First-principles data

When a freestanding Hf$_{0.5}$Zr$_{0.5}$O$_2$ membrane with (111) faces and 6 cation layers, derived from the monoclinic P21/c polymorph (alternate hafnium and zirconium planes, bare faces, 2 gadolinium in place of hafnium and 1 oxygen vacancy per 49 Å² cell, dopants in the first cation layer from the surface) is calculated with r²SCAN+rVV10 (remark: not checked against measurements), the mean doping-induced bond-vector change in cation layer 1 from the dopant-side face is 0.43 angstrom, the mean doping-induced bond-vector change in cation layer 2 from the dopant-side face is 0.19 angstrom, the mean doping-induced bond-vector change in cation layer 3 from the dopant-side face is 0.04 angstrom, the mean doping-induced bond-vector change in cation layer 4 from the dopant-side face is 0.01 angstrom, the mean doping-induced bond-vector change in cation layer 5 from the dopant-side face is 0.01 angstrom and the mean doping-induced bond-vector change in cation layer 6 from the dopant-side face is 0.00 angstrom.

When a free-standing (101) film of 6 cation layers cut from tetragonal (P42/nmc) ZrO2 (indexed on a 3.6 × 3.6 × 5.2 Å cell, bare, doped with 1 Al for Zr and 1 interstitial H per 45 Å² cell, dopants in the outermost cation layer) is calculated with r²SCAN+rVV10 (remark: not checked against measurements), the mean doping-induced bond-vector change in cation layer 1 from the dopant-side face is 0.42 angstrom, the mean doping-induced bond-vector change in cation layer 2 from the dopant-side face is 0.15 angstrom, the mean doping-induced bond-vector change in cation layer 3 from the dopant-side face is 0.04 angstrom, the mean doping-induced bond-vector change in cation layer 4 from the dopant-side face is 0.02 angstrom, the mean doping-induced bond-vector change in cation layer 5 from the dopant-side face is 0.02 angstrom and the mean doping-induced bond-vector change in cation layer 6 from the dopant-side face is 0.06 angstrom.

When a slab model of the tetragonal HfO$_2$ (101) surface (P42/nmc, free-standing, 6 cation layers) (indexed on a 3.6 × 3.6 × 5.2 Å cell, with 2 H2O taken up on each face, doped with 1 Al for Hf and 1 interstitial H per 45 Å² cell, dopants in the outermost cation layer at the face with the lower vacuum level before doping) is calculated with r²SCAN+rVV10 (remark: not checked against measurements; the doped film is only metastable; sensitive to the arrangement of H), the average change in bond vectors upon doping, cation layer 1 counted from the side whose vacuum level is higher before doping is 0.07 angstrom, the average change in bond vectors upon doping, cation layer 2 counted from the side whose vacuum level is higher before doping is 0.14 angstrom, the average change in bond vectors upon doping, cation layer 3 counted from the side whose vacuum level is higher before doping is 0.21 angstrom, the average change in bond vectors upon doping, cation layer 4 counted from the side whose vacuum level is higher before doping is 0.24 angstrom, the average change in bond vectors upon doping, cation layer 5 counted from the side whose vacuum level is higher before doping is 0.20 angstrom and the average change in bond vectors upon doping, cation layer 6 counted from the side whose vacuum level is higher before doping is 0.38 angstrom.

When a freestanding Hf$_{0.5}$Zr$_{0.5}$O$_2$ membrane with (001) faces and 6 cation layers, derived from the monoclinic P21/c polymorph (Hf/Zr planar ordering, 2×1 surface supercell, bare, 1 Mg_Hf and 1 V_O per 53 Å² cell, dopants in the outermost cation layer at the face that was at the lower vacuum level before doping) is calculated with r²SCAN+rVV10 (remark: not checked against measurements), the average change in bond vectors upon doping, cation layer 1 counted from the side whose vacuum level is higher before doping is 0.01 angstrom, the average change in bond vectors upon doping, cation layer 2 counted from the side whose vacuum level is higher before doping is 0.01 angstrom, the average change in bond vectors upon doping, cation layer 3 counted from the side whose vacuum level is higher before doping is 0.02 angstrom, the average change in bond vectors upon doping, cation layer 4 counted from the side whose vacuum level is higher before doping is 0.05 angstrom, the average change in bond vectors upon doping, cation layer 5 counted from the side whose vacuum level is higher before doping is 0.16 angstrom and the average change in bond vectors upon doping, cation layer 6 counted from the side whose vacuum level is higher before doping is 0.69 angstrom.

When a free-standing (-111) film of 6 cation layers cut from monoclinic (P21/c) HfO2 (bare, doped with 2 Lu for Hf and 1 O vacancy per 44 Å² cell, dopants in the outermost cation layer) is calculated with r²SCAN+rVV10 (remark: not checked against measurements), the mean doping-induced bond-vector change in cation layer 1 from the dopant-side face is 0.42 angstrom, the mean doping-induced bond-vector change in cation layer 2 from the dopant-side face is 0.07 angstrom, the mean doping-induced bond-vector change in cation layer 3 from the dopant-side face is 0.02 angstrom, the mean doping-induced bond-vector change in cation layer 4 from the dopant-side face is 0.01 angstrom, the mean doping-induced bond-vector change in cation layer 5 from the dopant-side face is 0.01 angstrom and the mean doping-induced bond-vector change in cation layer 6 from the dopant-side face is 0.01 angstrom.

We ran r²SCAN+rVV10 on a freestanding (001)-oriented Hf$_{0.5}$Zr$_{0.5}$O$_2$ thin film 6 cation layers thick, cut from the ferroelectric orthorhombic Pca2_1 phase (P ∥ c, Hf/Zr layer-ordered, 1×2 supercell, passivated by 2 OH⁻ on the +P face and 2 H⁺ on the −P face, 2 Sm_Hf + 1 V_O per 53 Å², dopants in the top cation layer of the −P face) (remark: not checked against measurements; includes a lasting rearrangement of the host) and found that its average bond-vector distortion on doping, cation layer 1 counted from the P⁺ face is 0.00 angstrom, its average bond-vector distortion on doping, cation layer 2 counted from the P⁺ face is 0.01 angstrom, its average bond-vector distortion on doping, cation layer 3 counted from the P⁺ face is 0.02 angstrom, its average bond-vector distortion on doping, cation layer 4 counted from the P⁺ face is 0.07 angstrom, its average bond-vector distortion on doping, cation layer 5 counted from the P⁺ face is 0.31 angstrom and its average bond-vector distortion on doping, cation layer 6 counted from the P⁺ face is 0.80 angstrom.

We ran r²SCAN+rVV10 on a freestanding (100)-oriented HfO$_2$ thin film 6 cation layers thick, cut from the ferroelectric orthorhombic Pca2_1 phase (polarization along c, 1×2 supercell of 51 Å², unpassivated, 2 Dy on Hf sites plus 1 V_O, dopants in the central layers) (remark: not checked against measurements; the doped film is only metastable) and found that its mean doping-induced bond-vector change in cation layer 1 from the surface, averaged over both faces is 0.18 angstrom, its mean doping-induced bond-vector change in cation layer 2 from the surface, averaged over both faces is 0.21 angstrom and its mean doping-induced bond-vector change in cation layer 3 from the surface, averaged over both faces is 0.23 angstrom.